First-principles data

compound, space group, theory, result
intermetallic TiPtAl2, P4/mmm, LAK, electronic density of states near the Fermi level (within about 0.2 eV) 0.327 states/eV per atom; average Fermi velocity 4.315 10⁵ m/s
Ta2HfMoP4 (tantalum hafnium molybdenum phosphide), Pmm2, PBEsol, bulk modulus B 200 GPa
YSc2Al3N6 (yttrium scandium aluminum nitride), P3m1, PET-OMAD-S (machine-learned potential), atomic volume 10.2 Å³ per atom
Sr2SbBr, P4/mmm, SOGGA, Voigt–Reuss–Hill shear modulus 19.18 GPa; Hill-averaged Young's modulus 47.80 GPa; C11 50.60 GPa; C12 28.86 GPa; C13 5.84 GPa; C33 103.2 GPa